Formula	Symmetry	Case	Functional	Result
tetragonal InCuHgSiS<sub>4</sub>	#82	at the lattice parameters of AgCuHgSiS<sub>4</sub>	GGA-PBEsol	D(E) averaged from about 0.2 eV below to about 0.2 eV above E<sub>F</sub> 0.446 states/eV per atom
cubic LiTaOsGe	#216	-	WC	average volume per atom 14.2 Å^3/atom